Calculated properties

* In7Re(BO3)8 (space group P-1): r2SCAN meta-GGA bulk modulus K 179 GPa
* AcCo2Si2(110) surface (space group P21/c, No. 14), no spin: r2SCAN meta-GGA electron work function 2.68 eV
* Cu2AuBe2 (space group I4/mmm): r2SCAN meta-GGA density 10.14 g/cm^3, crystal binding energy relative to isolated atoms 3.84 eV per atom, electronic DOS g(EF) 0.20 per eV per atom
* Ni2Ga3 (space group P3m1, No. 156), V_{Ni}^×, Ni-rich: r2SCAN meta-GGA energy of formation 0.14 eV
* AgAuSe(11-1) surface (space group C2/m, No. 12): r2SCAN meta-GGA specific surface energy 0.26 J/m2
* KRh5P3 (space group P4/nmm, No. 129): r2SCAN meta-GGA volume per atom 18.2 A^3/atom
* Mo6Ni3GaN2 (space group R32): r2SCAN meta-GGA E_form -0.32 eV per atom
* Bi24O37 (space group P1): r2SCAN meta-GGA E_form -1.25 eV per atom
* BaAl4 (space group I4/mmm, No. 139): r2SCAN meta-GGA calculated bandgap energy 0.00 eV
* FrAsS3 (space group Immm, No. 71): r²SCAN+rVV10 volume per atom 31.8 A^3/atom
* Ni6PtSn (space group Fm-3m, No. 225): r2SCAN meta-GGA density 11.31 g/cm^3, energy above the convex hull of competing phases 69 meV per atom, crystal binding energy relative to isolated atoms 4.67 eV per atom, electronic DOS g(EF) 0.67 per eV per atom
* Ge2P2S6 (space group R-3, No. 148): r²SCAN+rVV10 energy barrier for interlayer sliding 1.58 meV/Å^2, interlayer sliding barrier (at the harder gap if there are two) 1.58 meV/Å^2
* W7Ge (space group P4/nmm): r2SCAN meta-GGA E_form 0.03 eV per atom
* Fe4AlSi3 (space group Im-3m, No. 229): r2SCAN meta-GGA bulk modulus K 257 GPa
* Ta5Au4C3 (space group P-3m1, No. 164): r2SCAN meta-GGA density 16.17 g/cm^3, energy above the convex hull of competing phases 9 meV per atom, crystal binding energy relative to isolated atoms 6.82 eV per atom, electronic DOS g(EF) 0.28 per eV per atom
* CsYTe2 (space group R-3m, No. 166): r2SCAN meta-GGA magnetic moment per atom 0.00 μB/atom